r2SCAN ΔSCF run on zinc-blende ZnS (space group F-43m), Sc on Zn's site, charge +1, atom: S with 3 Zn at 2.38 Å and 1 Sc at 2.44 Å, 2.4 Å from the defect (remark: such values missed their lab check, which had only other elements) finished: EB(S 2p) − EB(S 2p, perfect crystal) = 0.48 eV, initial-state S 2p binding-energy shift with respect to the pristine crystal = 0.46 eV, final-state contribution to the S 2p core-level shift relative to the perfect crystal = 0.02 eV